crystal, system, functional, remark, result
amorphous HfO2 film on amorphous SiO2, Hf atom (bonded to 6 O at 1.98 to 2.13 Å; 3.5 Å from the defect's centre; 3.4 Å into the amorphous HfO2 from the interface) at interstitial H (charge +1; 5.8 Å into the amorphous HfO2 from the interface) in a stack, r2SCAN ΔSCF on HSE06 geometries, atoms' shifts narrowly missed their lab check; one small model of the interface; the frozen core made Hf's shifts 21% too large in test molecules, "Hf 4f BE shift (reference: mean peak position inside the amorphous HfO2, defect absent) 0.01 eV"
HfO2/SiO2/Si(001) structure with nitridation of the SiO2 layer, Hf atom (bonded to 5 O at 1.94 to 2.21 Å; 3.8 Å into the amorphous HfO2 from the SiO2/HfO2 interface nearest the channel's upper face) in a stack, PBEsol ΔSCF on HSE06 geometries, atoms' shifts narrowly missed their lab check; one small model of the interface; a final state kept from drawing electrons into an empty level; the frozen core made Hf's shifts 21% too large in test molecules, Hf 4f binding energy shift relative to the average inside the amorphous HfO2 -0.28 eV; initial-state (IS) term of the Hf 4f core-level shift (CLS) with the mean line inside the amorphous HfO2 taken as zero -0.35 eV; core-hole screening contribution to the Hf 4f shift with respect to the average line in the interior of the amorphous HfO2 0.07 eV